Al4NAs2Sb in I-4, #82 by PBEsol (remark: without LO-TO splitting) → maximum zone-center phonon frequency (no LO-TO splitting) 555 cm⁻¹